[LDA] orthorhombic CuPt2Hf [Pmmn]: density of states within about 0.2 eV of the Fermi energy = 0.378 states/eV per atom
[SOGGA] ZrCoGe [Pnma], (001) surface, 14.3 Å film: density of states within about 0.2 eV of the Fermi energy = 0.889 states/eV per atom
[SOGGA] ScTiPd2 [P4/mmm], (110) surface, 4.5 Å film (remark: doubtful): density of states within about 0.2 eV of the Fermi energy = 1.151 states/eV per atom
[vdW-DF-cx] orthorhombic CoZrSi (100) surface [Pnma], 9.6 Å thick: density of states within about 0.2 eV of the Fermi energy = 0.707 states/eV per atom